Computed values

| Formula | Symmetry | Case | Functional | Remark | Result |
|---|---|---|---|---|---|
| ordered Na₂S₀.₅Se₀.₅ | P4/mmm | ε_biax = +2% in the (001) plane, all other strains zero | DFT (LDA) | doubtful | harmonic average of the effective mass of holes over crystal directions 0.742 m₀ |
| ordered Cd₀.₅Mg₁.₅SnO₄ | Imm2 | +1.5% shear deformation between [010] and [100] | DFT-PBEsol | doubtful | harmonic average of the effective mass of holes over crystal directions 2.282 m₀ |
| CuAu-ordered Ga₀.₅Al₀.₅As | - | - | DFT (LDA) | - | harmonic average of the effective mass of holes over crystal directions 0.155 m₀ |
| In2GaN3 | I4/mmm | on the lattice of Sc2GaN3 | WC | - | harmonic average of the effective mass of holes over crystal directions 0.886 m₀ |
| ordered LiTa₀.₅Nb₀.₅O₃ | R-3 | - | DFT-PBE | - | harmonic average of the effective mass of holes over crystal directions 1.899 m₀ |
| Al1 O6 Sc1 Y2 | P-6m2 | 6 GPa | WC | - | harmonic average of the effective mass of holes over crystal directions 1.370 m₀ |
| Ba3Ti2ZrO9 | Cmmm | -2.4% biaxial strain in the (001) plane, other dimensions held | DFT-PBE | doubtful | harmonic average of the effective mass of holes over crystal directions 1.272 m₀ |
| Ge7 Si5 | C2 | - | DFT-r2SCAN | doubtful | harmonic average of the effective mass of holes over crystal directions 0.334 m₀ |
| La1 O8 P3 | Cm | - | DFT-PBEsol | - | harmonic average of the effective mass of holes over crystal directions 1.774 m₀ |
| Mn3 O7 Zn1 | R-3 | ε_biax = +2% in the (0001) plane, all other strains zero | DFT-PBEsol | doubtful | harmonic average of the effective mass of holes over crystal directions 4.804 m₀ |
| Al4 N1 P3 | P-43m | - | DFT-PBE | - | harmonic average of the effective mass of holes over crystal directions 0.409 m₀; G_VRH 57.70 GPa; VRH-averaged elastic modulus E 144.6 GPa; elastic stiffness coefficient c11 150.6 GPa; elastic stiffness coefficient c12 70.83 GPa |
| In1 N4 Sc2 Y1 | P2/m | +3.6% (001) biaxial strain | DFT-r2SCAN | - | harmonic average of the effective mass of holes over crystal directions 0.415 m₀; strain energy 40.30 meV/atom; average of the two in-plane principal stresses (tension taken as positive) 13.74 GPa |
| Al1 In2 O6 Sc1 | R3 | +3% uniaxial deformation along [1-100], cell otherwise fixed | DFT-PBEsol | doubtful: the differences between the cells may be largely numerical noise or rounding | harmonic average of the effective mass of holes over crystal directions 2.865 m₀ |
| ScYAlN3 | I4mm | - | PW91 | - | harmonic average of the effective mass of holes over crystal directions 0.390 m₀ |
| Ge1 N4 Si2 | P2₁/m | +0.5% (010) biaxial strain | DFT-PBEsol | - | harmonic average of the effective mass of holes over crystal directions 1.178 m₀ |
| O5 V2 | Pbam | 10 GPa | DFT-PBEsol | - | harmonic average of the effective mass of holes over crystal directions 1.018 m₀ |
| ordered Ge₀.₂₅Si₀.₇₅C | P3m1 | -0.75% uniaxial deformation along [0001] | GFN1-xTB (tight binding) | - | harmonic average of the effective mass of holes over crystal directions 2.644 m₀; strain energy 0.801 meV/atom; uniaxial stress (tension positive) -3.014 GPa |
| Cu1 O4 Sn3 | Fmm2 | - | PW91 | doubtful | harmonic average of the effective mass of holes over crystal directions 1.274 m₀ |
| CsLuS2O8 | C2/m | +1.5% biaxial strain in the (100) plane, other dimensions held | DFT-r2SCAN | doubtful | harmonic average of the effective mass of holes over crystal directions 4.118 m₀ |
| Cs2Sn2Cl3Br3 | P4mm | -0.8% biaxial strain in the (110) plane | DFT-PBEsol | - | harmonic average of the effective mass of holes over crystal directions 0.120 m₀; average of the two in-plane principal stresses (tension taken as positive) -0.267 GPa |
| ordered BaHf₀.₅Zr₀.₂₅Ti₀.₂₅O₃ | I4mm | -1.5% uniaxial deformation along [100], cell otherwise fixed | DFT-PBEsol | doubtful | harmonic average of the effective mass of holes over crystal directions 1.236 m₀ |
| As1 Cl1 F4 Sn4 | Cm | - | DFT (LDA) | doubtful | harmonic average of the effective mass of holes over crystal directions 0.433 m₀ |
| Cd1 Pb1 Se2 | P3m1 | - | DFT-r2SCAN | doubtful | harmonic average of the effective mass of holes over crystal directions 0.639 m₀ |
| ordered Zr₀.₅Ti₀.₅O₂ | Cmmm | ε_biax = +1% in the (001) plane, all other strains zero | DFT (LDA) | - | harmonic average of the effective mass of holes over crystal directions 2.010 m₀ |
| SnSi4C5 | I-4 | - | DFT-PBE | - | harmonic average of the effective mass of holes over crystal directions 0.493 m₀ |
| N4 Sn3 | I-43d | - | GLLB-SC | doubtful | harmonic average of the effective mass of holes over crystal directions 1.206 m₀ |
| O9 Pb3 Sn1 Ti2 | P4/mmm | - | revPBE | doubtful | harmonic average of the effective mass of holes over crystal directions 0.525 m₀ |
| Ge1 O6 Si2 | C222 | - | DFT-PBE | doubtful | harmonic average of the effective mass of holes over crystal directions 2.801 m₀ |
| O6 Pt3 Zn1 | Cmmm | +0.5% uniaxial deformation along [100] | DFT-PBEsol | doubtful | harmonic average of the effective mass of holes over crystal directions 0.831 m₀ |
| Al3 In1 N6 Sc2 | Cm | -1.5% (001) biaxial strain | DFT-PBEsol | - | harmonic average of the effective mass of holes over crystal directions 0.860 m₀; strain energy 6.573 meV/atom; average of the two in-plane principal stresses (tension taken as positive) -6.869 GPa |
| Bi3 Ge1 Sb1 Te7 | P3m1 | - | DFT-PBE | - | harmonic average of the effective mass of holes over crystal directions 0.080 m₀ |
| F8 Na3 Pa1 | I4/mmm | +2.4% uniaxial deformation along [001] | DFT-PBEsol | doubtful: two programs disagree under PBEsol | harmonic average of the effective mass of holes over crystal directions 3.163 m₀ |